Calculated properties

r²SCAN run on SrCu2Sn2 (I4/mmm) finished: Cu NQCC (absolute value) = 3.51 MHz, highest NQR transition frequency for Cu = 1.76 MHz, electric field gradient (EFG) V_zz at tin nuclei = 11.4 ×10²¹ V/m², asymmetry parameter of the electric field gradient at Sn = 0.00
r²SCAN+rVV10 shifted to the HSE06 gap run on rucklidgeite (PbBi2Te4) finished: calculated absorption threshold measured from the band-gap energy = 0.26 eV, E_onset (direct absorption, α = 10/μm) = 1.54 eV, direct optical absorption coefficient α at λ = 589 nm = 87 per μm, ideal solar cell efficiency η (thickness L = 0.5 μm, direct absorption) = 24.8 %